{"compound": "amorphous In-Ga-Zn oxide (In:Ga:Zn = 1:3:6)", "system": "O atom (bonded to 3 Ga and 1 Zn at 1.87 to 2.03 Å), defect-free, quenched sample 2", "method": "LAK on r²SCAN geometries", "remark": "such values missed their lab check; a learned potential made the glass", "¹⁷O NMR quadrupolar coupling parameter C_Q [MHz]": -1.98}
{"compound": "PtF4 adsorbed at the (011) face of PtSi with Si termination (axis convention b < a < c)", "method": "rev-vdW-DF2", "remark": "this method missed its lab check", "chemisorption or physisorption energy (negative if bound) [eV]": -5.53, "formation energy, ΔE_form, using solid Pt, HF gas and H2 gas as references [eV]": 0.26}
{"compound": "[In(H2O)6]^3+ + C4H4NO2^- <=> [In(C4H4NO2)(H2O)5]^2+ + H2O (aqueous)", "system": "ligand, in any protonation state: succinimidate", "method": "DLPNO-CCSD(T)/CBS//B3LYP-D4 plus ωB97M-V/SMD solvation with no outer waters", "remark": "the same calculation in ωB97M-V/SMD missed its lab check; the method's mean absolute error on like measurements is 9.5 log units", "decadic logarithm of the complexation constant at 25 °C": 15.8}
{"compound": "amorphous SiO2 capacitor with W(110) electrodes and 1.8 excess O atoms per nm²", "system": "Si atom (bonded to 2 O at 1.68 to 1.70 Å, 1 Si at 2.39 Å and 2 W at 2.52 to 2.74 Å; 2.0 Å into the amorphous SiO2 from the electrode's outer plane) in a stack", "method": "LAK ΔSCF on r²SCAN geometries", "remark": "atoms' shifts narrowly missed their lab check; one small model of the interface; the stack has a lower, rebuilt form; the oxide's binding energies are probably too high", "EB(Si 2p) relative to EF, calibrated to one measured peak [eV]": 101.19}
{"compound": "dissociative attachment of a free electron to HfH4 (gas phase, products HfH3⁻ and H)", "method": "CCSD(T)//ωB97X-D3(BJ)", "remark": "not checked against measurements; a ground state's spin is unsure; spin-contaminated", "thermodynamic threshold (T = 0 K) [eV]": 2.75}
{"compound": "amorphous HfO2 with 6.7 OH/nm²", "system": "SiH4 adsorbed, 1.19 nm² cell", "method": "transition-state theory on r²SCAN+rVV10", "remark": "not checked against measurements; one patch of a glass that a learned potential made", "Arrhenius parameter Ea of molecular desorption at 250 °C [eV]": 0.29, "log10 of the prefactor of molecular desorption in s⁻¹ at 250 °C": 14.3, "log10 k_des (k_des in s⁻¹) for desorption of the intact molecule at 150 °C": 10.8, "log10 k_des (k_des in s⁻¹) for desorption of the intact molecule at 250 °C": 11.5, "log10 k_des (k_des in s⁻¹) for desorption of the intact molecule at 350 °C": 11.9, "log10 k_des (k_des in s⁻¹) for desorption of the intact molecule at 450 °C": 12.2}
{"compound": "diamond cubic elemental silicon", "system": "Ge–N complex (Ge_{Si}–N_{Si}), in its lowest form at each charge", "method": "DD-r²SCAN", "lowest eigenvalue of the elastic dipole tensor in charge state +1, with the Fermi level at the VBM (positive for lattice expansion) [eV]": -14.4, "second-largest principal value of the elastic dipole tensor Pij at q = +1 with the Fermi level at the valence band edge (positive sign for expansion) [eV]": -14.4, "highest elastic dipole principal value for the defect with charge +1, Fermi level at the top of the valence band (expansion positive) [eV]": -11.7}
{"compound": "the fourth transition state in the aqueous cleavage of the Si-Si bond of SiH2F-SiH3 (a cluster model of silicon) by HF2⁻", "system": "3 further explicit waters, etchant at 1 mol/L, associative path; at this point: 2 H transfers", "method": "B3LYP-D4/C-PCM", "length of the Si–Si bond to the leaving group [Å]": 5.021, "imaginary frequency (absolute value) [cm⁻¹]": 726}
{"compound": "the reaction Ru(C6H6)(chd)* → Ru(chd)* + C6H6* on Ru(0001) precovered with 10.1 H per nm²", "system": "1.59 nm² cell, chd: 1,3-cyclohexadiene", "method": "rev-vdW-DF2", "remark": "this method missed its lab check on clean surfaces' barriers; the search may have missed a lower arrangement of the layer; the path may rise further; any barrier to entering the layer is left out; only an estimate, as no saddle converged", "transition-state energy referenced to the vapor-phase reactant [eV]": -0.67}
{"compound": "perovskite BaTiO3:Ge (1 Ge_Ti per 8 f.u.)", "system": "stress-free, space group R3m, pseudocubic axes a ≤ b ≤ c", "method": "PBEsol on r²SCAN+rVV10 geometries", "remark": "not checked against measurements", "mean Born dynamical charge of barium in the a direction [e]": 2.79, "mean Born effective charge Z*bb of Ba [e]": 2.79, "site-averaged BEC of Ba along c [e]": 2.79, "mean Born dynamical charge of titanium in the a direction [e]": 6.31, "mean Born effective charge Z*bb of Ti [e]": 6.31, "site-averaged BEC of Ti along c [e]": 6.31}
{"compound": "reaction ZrBr4* → ZrBr3* + Br* on Si-terminated ZrSi2(021) (axes c < a < b)", "method": "r²SCAN+rVV10//rev-vdW-DF2", "remark": "this method puts whole depositions too far uphill", "ΔE_rxn (species adsorbed separately) [eV]": -0.97}
{"compound": "zero-bias junction of w-GaN(0001) with Ta-terminated TaN(111) on both sides", "system": "8 cation planes thick, rock-salt TaN strained to fit the film, single domain, at the interface that the polarization points toward", "method": "r²SCAN+rVV10", "remark": "not checked against measurements; an interface reacted; the film reconstructed here", "2D density of N(film)···Ta(electrode) close contacts [per nm²]": 34.2, "length of the shortest contact between nitrogen in the film and tantalum in the electrode [Å]": 2.13, "avg. contact length, film N to electrode Ta [Å]": 2.13}
{"compound": "TiN (titanium mononitride)", "space_group": "Fm-3m, #225", "system": "self-supporting film (orientation (111), thickness 0.61 nm), 5 atomic layers, both faces Ti-terminated", "method": "r2SCAN", "remark": "magnetic here, unlike the bulk, perhaps spuriously", "g(EF), electronic density of states per atom at the Fermi level [states/(eV atom)]": 0.493}
{"compound": "gas-phase reaction [ZnPh2]2 → 2 ZnPh2", "method": "r²SCAN-D4//PBE0-D3(BJ)", "remark": "not checked against measurements; the dimer is a loose pair", "dissociation enthalpy (T = 298 K) [kJ mol⁻¹]": 54.4}
{"compound": "an interstitial O2 molecule in amorphous In-Ga-Zn oxide (In:Ga:Zn = 3:1:1)", "system": "charge -2, as a peroxide ion, with O bonded to Ga at 1.88 Å, Ga at 2.17 Å, In at 2.48 Å, and O bonded to In at 2.23 Å, In at 2.26 Å", "method": "r2SCAN", "remark": "a learned potential made the glass", "O–O bond distance [Å]": 1.460, "harmonic wavenumber of the highest localised defect vibration (host immobilised) [cm⁻¹]": 909, "⟨q_Bader⟩ of those O atoms [e]": -0.69}
{"compound": "amorphous InGaZnO4", "system": "O atom (of a hydroxyl; neighbours Ga at 2.02 Å (which has 5 O), In at 2.28 Å (6 O), In at 2.33 Å (5 O); H at 0.983 Å; 0.98 Å from the defect) at interstitial H (charge +1; as a hydroxyl; nearest metals In at 2.5 Å, In at 2.7 Å, In at 2.7 Å, Ga at 2.7 Å and Ga at 2.8 Å)", "method": "LAK with a full core hole on r²SCAN geometries", "remark": "such values missed their lab check; a learned potential made the glass", "ΔE_onset (O K-edge XAS, relative to the same atom without the defect) [eV]": 2.04, "E_centroid(with defect) − E_centroid(without defect) for the same atom's O K-edge absorption [eV]": 1.07}